First-principles data

Au5Ag4Ge [P4/mmm], (101) surface, 11.4 Å film | hybrid DFT (HSE06) (remark: doubtful: it includes the strain energy of another functional's geometry) | γ_surf: 0.85 J m-2
Sc2ZrO [P63/mmc], (11-20) surface, 4.7 Å film | DFT (r2SCAN) | γ_surf: 1.53 J m-2
VCoS₃(100) surface [P2₁/m, monoclinic], 17.5 Å film | hybrid DFT (HSE06) (remark: doubtful: it includes the strain energy of another functional's geometry) | γ_surf: 1.15 J m-2
ScYN₂(110) surface [I4₁/amd, tetragonal], 9.9 Å film | r2SCAN+D3(BJ)-ATM | γ_surf: 2.51 J m-2
Y3Rh2NiIn3 [P-62m], (10-10) surface, 12.8 Å film | DFT (r2SCAN) | γ_surf: 1.43 J m-2
V9W [P21/m], (010) surface, 8.4 Å film | DFT (r2SCAN) | γ_surf: 2.72 J m-2
Nb₂O₃(100) surface [C2/c, monoclinic], 8.2 Å film | HISS+SOC (remark: doubtful: it includes the strain energy of another functional's geometry) | γ_surf: 1.34 J m-2
Ga3BN2P2 [P3m1], (11-20) surface, 8.3 Å film | WC (remark: doubtful: it includes the strain energy of another functional's geometry) | γ_surf: 0.61 J m-2
Hg₂U(101̄0) surface [P6/mmm, hexagonal], 8.8 Å film | HSEsol (remark: doubtful: it includes the strain energy of another functional's geometry) | γ_surf: 1.16 J m-2
Zn₂Ni₂NbTi(112̄0) surface [P3̄m1, trigonal], 8.5 Å film | DFT-PBEsol | γ_surf: 2.39 J m-2
Fr₃As(0001) surface [P6₃/mmc, hexagonal], 22.7 Å film | HISS (remark: doubtful: it includes the strain energy of another functional's geometry) | γ_surf: 0.14 J m-2
Sn₄AuIr(101) surface [P4/mmm, tetragonal], 3.8 Å film | DFT-PBEsol | γ_surf: 0.70 J m-2
L10 PtV(110) surface, 5.7 Å film | r2SCAN+SOC | γ_surf: 2.80 J m-2
ZnPdBaSb₂(110) surface [P4/nmm, tetragonal], 7.1 Å film | hybrid DFT (HSE06) (remark: doubtful: it includes the strain energy of another functional's geometry) | γ_surf: 0.62 J m-2
AgGdSi(101̄0) surface [P6̄2m, hexagonal], 12.1 Å film | DFT-PBEsol | γ_surf: 1.57 J m-2
Au₄NiY₅(110) surface [P4/mmm, tetragonal], 5.0 Å film | DFT-PBEsol | γ_surf: 1.07 J m-2